First-principles data

Calculations on the Ta–vacancy complex (Ta$_\text{W}$–v$_\text{Se}$) in 2H-tungsten(IV) selenide (2H structure, lattice parameters fixed at measured values, net charge -1) with DFT-r2SCAN (remark: such values missed their lab check, which had only other elements) yield a Se 3d binding-energy shift from the defect-free crystal in the initial-state approximation (average of 2 atoms 4.1 Å from the defect center) of -0.33 eV and a W 4f binding-energy shift from the defect-free crystal in the initial-state approximation (average of 2 atoms 4.3 Å from the defect center) of -0.43 eV.